DFT results

An O-for-As substitution in cubic AlAs (O relaxes away from the ideal site, net defect charge -1, phonon scattering by carriers not included) was studied in r²SCAN + T-matrix and Boltzmann transport (remark: this method missed its lab check on dopants that give free carriers; the defect's scattering is probably a little low), where its number density of defects degrading the 300 K lattice thermal conductivity by 10% equals 2.7e+18 per cm³ and its number density of defects degrading the 300 K lattice thermal conductivity by 50% equals 3.4e+19 per cm³.
Within DD-RSH-CAM, an Al-for-Ga substitution in ZnInGaO4 (R3m) (remark: not converged with the cell's size; a charge may not be stable; the carriers may be the host's own; the host's gap may be too wide) is found to have a double donor level (+1/+2) above Ev of 1.04 eV, a double donor level (+1/+2) below Ec of 3.42 eV, a donor level (0/+1) above Ev of 1.21 eV and a donor level (0/+1) below Ec of 3.26 eV.
Within DD-PBE0 on HSE06 geometries, a Mg-for-Si substitution in 4H-SiC (4H polytype, charge 0, spin 1, on the quasi-cubic site of Si, about Cs symmetry, nucleus: Si with 4 C at 1.86 to 1.90 Å, 1.86 Å from the atom with the most spin) (remark: the isotropic part lacks core polarization) is found to have a ²⁹Si Fermi contact term of 12.7 MHz and an axial component b of the ²⁹Si hyperfine tensor (A∥ = a + 2b) of 0.09 MHz.
the gas-phase reaction cyclo[CH2CHCHCH2CHCHCHCH] → cyclo[CHCHCHCHCHCHCHCH] + H2 was studied in CCSD(T)//PBE0-D3(BJ) (remark: the same calculation in ωB97M-V missed its lab check on main-group barriers), where its activation enthalpy ΔH‡ at 298 K, one step equals 295.5 kJ mol⁻¹.
Ethanol adsorbed on OH-terminated a-MoO3 (4.1 OH/nm²) as a model for molybdenum native oxide (in-plane cell area 1.46 nm²) was studied in transition-state theory on HSE06-D3(BJ)//r²SCAN+rVV10 (remark: not checked against measurements; one patch of a glass that a learned potential made), where its Arrhenius E_des for intact molecular desorption at 250 °C equals 0.96 eV, its log10 of the first-order rate constant for molecular desorption in s⁻¹ at 150 °C equals 5.6, its log10 of the first-order rate constant for molecular desorption in s⁻¹ at 250 °C equals 7.8, its log10 of the first-order rate constant for molecular desorption in s⁻¹ at 350 °C equals 9.3 and its log10 of the first-order rate constant for molecular desorption in s⁻¹ at 450 °C equals 10.4.
Within r²SCAN+rVV10, the band of the Mo-C stretch of C bonded to Mo and O (one mode per cell) at the reacting site after the step Mo(CO)6 → Mo(CO)5* + CO on hydroxylated (-111) face of monoclinic-phase HfO2 with singly coordinated OH at 2.3 nm⁻² and bridging OH at 2.3 nm⁻² (1.3 nm² per periodic cell) (remark: the product may have lower forms) is found to have a mean length of the bonds involved in the stretch of 1.973 Å, a bond-parallel Cartesian force constant k∥ between the two bonded atoms of 12.9 eV/Å² and a contribution of the assigned motion to the band of 50 %.
the gas-phase dissociative ionization e⁻ + RhCp(CO) → Rh(CO) + Cp⁺ + 2 e⁻ was studied in PBE0-D3(BJ)//ωB97X-D3(BJ) (remark: not checked against measurements; a ground state's spin is unsure), where its Eth (thermochemical, 0 K) equals 11.15 eV.
Within rev-vdW-DF2 with HSE06 band edges, K at an interstitial site in molybdenite (MoS2) (P63/mmc) (atoms exchanged with reservoirs of the pure elements) (remark: a lower state may be missing; not converged with the cell's size; not checked against measurements) is found to have an energy of defect formation with the Fermi level at the gap centre of 0.94 eV and a stable charge state q at midgap EF of 1 e.
The reaction N-SiH2(NEt2)* + H → N-SiH2* + HNEt2 (ligand's removal by a hydrogen atom; following N-H* + SiH2(NEt2)2 → N-SiH2(NEt2)* + HNEt2; the grafted Si is bonded to one NH of the surface) on β-Si3N4(0001), surface coverage 6.0 NH2 nm⁻² and 6.0 NH nm⁻² (in-plane supercell area 1.50 nm²) was studied in r²SCAN+rVV10 (remark: the saddle covers only part of the step), where its zero-point vibrational energy (ZPVE) correction to the barrier height, measured from the adsorbed state equals 0.09 eV and its zero-point vibrational contribution to the energy of the activated complex, relative to the separated reactants equals 0.10 eV.
cyclic CCCHCHCH adsorbed on Si-terminated TaSi2(10-12) was studied in rev-vdW-DF2 (remark: the surface itself rearranges), where its shortest C-Si distance (adsorbate C, surface Si) equals 1.87 Å, its shortest C-Ta distance (adsorbate C, surface Ta) equals 2.29 Å, its longest C–C bond in the adsorbed species equals 1.48 Å and its d(C–H) in the adsorbate equals 1.09 Å.
Within LAK ΔSCF on r²SCAN geometries, an O atom (bonded to 1 Zr at 1.90 Å and 1 W at 1.91 Å with an angle of 142°; 1.7 Å into the orthorhombic Hf0.5Zr0.5O2 from the electrode's outer plane that the polarization points away from) in a stack of orthorhombic Hf0.5Zr0.5O2 between W(001) electrodes (remark: atoms' shifts narrowly missed their lab check; one small model of the interface; the shift's zero is unsure by a few tenths of an eV) is found to have a ΔEB(O 1s) relative to the average at 3–5.5 Å from the metal in orthorhombic Hf0.5Zr0.5O2 of -0.25 eV.
Os grown pseudomorphically on Pt(100) was studied in r²SCAN+rVV10 (remark: this method missed its lab check on wetting; the program warned about an electronic state), where its energy cost per atom of growing monolayer 2 from strain-free bulk metal equals -0.25 eV and its energy cost per atom of growing monolayer 3 from strain-free bulk metal equals 0.47 eV.